First-principles data

melt-quenched amorphous InGaZnO₄ (quench rate 3 K/ps), In atom (with a share of the trapped electrons; neighbours O at 2.22, 2.28, 2.29 and 2.44 Å; nearest metal Zn at 2.57 Å; 2.66 Å from the defect) at interstitial H (charge -1; as a hydroxyl; nearest metals Ga at 2.4 Å, In at 2.4 Å, Zn at 2.4 Å, In at 2.7 Å and Ga at 3.4 Å) by DFT-r2SCAN (remark: a learned potential made the glass; metals trap two of the electrons, and in HSE06 such forms are almost never as stable as charge +1; includes a lasting rearrangement of the glass) → sphere-projected s population difference for the same atom (defective minus defect-free) 0.22